{"compound": "ZnPdMg4(100)", "space_group": "C2/m", "system": "thickness t = 20.2 Å", "method": "PBE", "mean nearest-neighbor separation [angstrom]": 2.767, "film thickness (nucleus to nucleus) [angstrom]": 18.18, "shortest interatomic distance d_min [angstrom]": 2.735}
{"compound": "ordered SnS0.5Se0.5", "space_group": "Pmc2_1", "system": "ultrathin sheet, 2L", "method": "rev-vdW-DF2", "mean nearest-neighbor separation [angstrom]": 2.678, "out-of-plane distance between the outermost atoms [angstrom]": 8.631, "avg. interlayer spacing [angstrom]": 5.720}